| Crystal | Space group | Case | experiment | Functional | Remark | Result |
|---|---|---|---|---|---|---|
| PdIrSi | P-62m | - | - | DFT (PBEsol) | - | formation enthalpy -0.6 eV per atom |
| bct carbon | I4/mmm, #139 | - | C (diamond): bulk modulus 443 GPa (isothermal) | DFT (r2SCAN) | - | compression modulus 417 GPa |
| Al$_3$PAsSb | P3m1, #156 | - | - | PET-MAD-S 1.6 (machine-learned potential) | - | G$_{VRH}$ 35.95 GPa; VRH Young's modulus 90.90 GPa; single-crystal elastic constant C11 114.3 GPa; single-crystal elastic constant C12 39.74 GPa; single-crystal elastic constant C13 33.92 GPa; single-crystal elastic constant C33 135.1 GPa |
| MoVS3Te | - | sheet, -2.4% biaxial strain in its plane | - | DFT (PBEsol) | doubtful | WF 5.8 eV |
| rock salt indium nitride | Fm-3m, #225 | - | InN (P63mc): band gap 0.7 eV (300 K, direct) | DFT (LDA) | - | theoretical minimum direct energy gap 1.250 eV |
| selenium | Pbam, #55 | - | - | PBE+D2 | - | electronic density of states near the Fermi level (within about 0.2 eV) 0.488 states/eV per atom; ΔE relative to C2/m 5.46 meV atom⁻¹ |
| Li$_2$Co$_9$In$_3$C$_4$ | P6/mmm, #191 | - | - | DFT (PBE) | - | net magnetic moment μ 0.1 Bohr magnetons per atom |
| Pd$_5$NiGe$_3$ | Amm2, #38 | +1.2% uniaxial strain along [010] | - | revTPSS | - | electronic density of states near the Fermi level (within about 0.2 eV) 0.230 states/eV per atom |